First-principles data

According to transition-state theory on r2SCAN+rVV10, the reaction Ru(EtCp)2 → Ru(EtCp)* + EtCp* (Ru(EtCp)2 = bis(ethylcyclopentadienyl)ruthenium) on W(110) surface covered by half a monolayer of oxygen on triply coordinated sites in a (2×1) pattern (1.13 nm² cell, gas at 10 Pa) (remark: this method missed its lab check on sticking probabilities; the saddle covers only part of the step; with estimated vibrations) has a log10 of the pre-exponential factor for the reaction from the adsorbed state in s⁻¹ at 250 °C of 12.4 and a lg(k/s⁻¹) for the reaction starting from the adsorbed state, 250 °C of 0.7.
According to rev-vdW-DF2//r2SCAN+rVV10, the reaction [C2H5S]* + Hf(NMe2)4 → NMe2* + [C2H5S]Hf(NMe2)3 (Hf(NMe2)4 = tetrakis(dimethylamido)hafnium) at a full inhibitor layer of diethyl disulfide (bound by Et2S2 → 2 C2H5S*; 2.5 per nm²), less one molecule per cell, on bare Ru(0001) surface (1.57 nm² cell) (remark: not checked against measurements) has a reaction energy to the adsorbed products, relative to the separated reactants of -0.06 eV.
According to HSE06-D3(BJ)//r2SCAN+rVV10, the reaction [C6H5O3P]H* + Hf(NMe2)4 → [C6H5O3P]Hf(NMe2)3* + HNMe2 (Hf(NMe2)4 = tetrakis(dimethylamido)hafnium) at a full inhibitor layer of phenylphosphonic acid (bound by PhPO3H2 + OH* → PC6H5O3* + H* + H2O; 3.3 per nm²) on a-HfO₂ with an OH site density of 6.7 sites/nm² (1.19 nm² cell) (remark: not checked against measurements; one patch of a glass that a learned potential made; the top may be a constrained point on the way into the layer) has a transition-state energy relative to the separated reactants of 0.10 eV.
At the r2SCAN+rVV10 level, the reaction SiH3(NSi2H6) → SiH2(NSi2H6)* + H* at a full inhibitor layer of butanethiol (bound by BuSH → C4H9S* + ½ H2; 6.1 per nm²) on bare Cu(111) surface (1.48 nm² cell) (remark: not checked against measurements; a surface atom is drawn up, over an unknown barrier; from a constrained structure, not a true saddle) shows a transition-state energy relative to the separated reactants of 2.96 eV, an energy barrier with respect to the adsorbed state of 3.24 eV and an inhibitor-induced shift in transition-state energy (inhibited minus uninhibited surface, each at its best site) of 4.25 eV.
According to transition-state theory on r2SCAN+rVV10, the reaction RuCp2 → Ru(C5H5)* + C5H5* (opening one of the surface's Si-O bonds; RuCp2 = bis(cyclopentadienyl)ruthenium) on amorphous SiO2 with 4.1 Si-CH3 per nm² (1.45 nm² cell, gas at 10 Pa) (remark: this method missed its lab check on sticking probabilities; may include the release of crowding strain; one patch of a glass that a learned potential made; the product can fall back, so it assumes a further step that takes 1 s; the saddle may be that of another motion; the slab may have a lower form) has a log₁₀ of the net reaction rate per surface site (s⁻¹) at 150 °C, side reactions ignored of -58.9, a log₁₀ of the net reaction rate per surface site (s⁻¹) at 250 °C, side reactions ignored of -50.0, a log₁₀ of the net reaction rate per surface site (s⁻¹) at 350 °C, side reactions ignored of -44.0 and a log₁₀ of the net reaction rate per surface site (s⁻¹) at 450 °C, side reactions ignored of -39.7.
According to transition-state theory on r2SCAN+rVV10, the reaction N-H* + Hf(NEtMe)4 → N-Hf(NEtMe)3* + HNEtMe (Hf(NEtMe)4 = tetrakis(ethylmethylamido)hafnium) on NH-terminated TiN(111) (a full NH monolayer on the sites of the next N layer) (1.47 nm² cell, gas at 10 Pa) (remark: this method missed its lab check on sticking probabilities; from a constrained structure, not a true saddle; with estimated vibrations) has an Arrhenius activation energy of the surface reaction starting from the adsorbed state at 250 °C of 1.12 eV, a log10 of the pre-exponential factor for the reaction from the adsorbed state in s⁻¹ at 250 °C of 8.7, a lg(k/s⁻¹) for the reaction starting from the adsorbed state, 250 °C of -2.1 and a log10 of the probability of reaction per gas-surface collision at 250 °C of -13.1.
At the rev-vdW-DF2//r2SCAN+rVV10 level, the reaction MoCl5 → MoCl4* + Cl* at a full inhibitor layer of iodoethane (bound by EtI → C2H5* + I*; 2.6 per nm²), less one molecule per cell, on bare Mo(110) surface (1.54 nm² cell) (remark: not checked against measurements; its electronic state is in doubt; the inhibitors move aside, over an unknown barrier) shows a reaction energy to the adsorbed products, relative to the separated reactants of -5.52 eV.